When V_Se⁰ (site 3 of 3) in PdNb₂Se₆ in C2/m, No. 12 (supercell size: 27 atoms) is calculated with HSE06, the D(E) averaged from about 0.4 eV below to about 0.4 eV above EF is 0.243 states/eV per atom.
When NbW₃Co₄Ge₄ in Pm, No. 6 is calculated with rMS-RPBEl, the calculated Eg is 0.0 eV.
When a neutral Pd-on-La antisite (15-fold site) in La3Pd in Cmcm (24-atom cell) is calculated with vdW-DF2, the D(E) averaged from about 0.4 eV below to about 0.4 eV above EF is 1.394 states/eV per atom.
We ran HSE06 on Cs₂GeF₂Br₄ in I4/mmm, No. 139 and found that its calculated Eg is 3.5 eV.
We ran HSE12s on the (110) face of TiIrCoSi in F4̄3m, No. 216 (8.3 Å slab) (remark: not the ground state; doubtful) and found that its largest atomic spin magnetic moment is 1.875 Bohr magnetons.
When Zr₂MoGe₂ in P4/mbm, No. 127 is calculated with PBEsol, the D(E) averaged from about 0.4 eV below to about 0.4 eV above EF is 0.386 states/eV per atom, the isotropic shear modulus μ (Hill approximation) is 96.19 GPa, the polycrystalline Young's modulus (Hill) is 241.9 GPa, the stiffness matrix element C13 is 103.1 GPa, the stiffness matrix element C33 is 250.8 GPa and the stiffness matrix element C44 is 125.6 GPa.
We ran HSE06 on the (100) surface of Y2InSn2 in P4/mbm (3.9 Å film) and found that its calculated Eg is 0.0 eV.
We ran HSE06 on IrAsTe in P2₁3, No. 198 and found that its volume is 20 Å³ per atom.
We ran r2SCAN on SrNi4O8 in R-3m and found that its D(E) averaged from about 0.4 eV below to about 0.4 eV above EF is 0.354 states/eV per atom, its spin polarisation near the Fermi level is 12.73 % and its largest atomic spin magnetic moment is 1.670 Bohr magnetons.
We ran r2SCANh on InAl₂BP₄ in Pm, No. 6 and found that its calculated largest eigenvalue gap in the neighborhood of the Fermi level is 1.281 eV and its calculated ε(lowest unoccupied) − ε(highest occupied) is 1.281 eV.
We ran optPBE-vdW on the (010) face of Sr₂Cu₂HfSe₅ in C2/m, No. 12 (8.0 Å slab) and found that its electron affinity is 3.5 eV.
When a neutral Cu interstitial in Cu4GaP10 in R3m (30-atom cell, from the pure elements) is calculated with PBEsol, the defect formation energy is 0.1 eV.